First-principles data

Task: estimate the r²SCAN+U result for Cs₂Co₃FeF₁₂ in No. 166.
Answer: mean Bader basin volume (Cs) 37.9 Å³, mean Bader basin volume (Co) 8.2 Å³, mean Bader basin volume (Fe) 7.1 Å³ and mean Bader basin volume (F) 14.4 Å³

Q: What does r2SCAN give for V₃W₃Al₂ in No. 25?
A: The plasma frequency is 2.93 eV, the rms Fermi velocity is 2.41 ×10⁵ m/s, the resistivity times mean free path is 15.0 ×10⁻¹⁶ Ω m², the lowest plasma frequency is 2.64 eV, the highest plasma frequency is 3.32 eV and the resistivity times mean free path along best axis is 12.3 ×10⁻¹⁶ Ω m².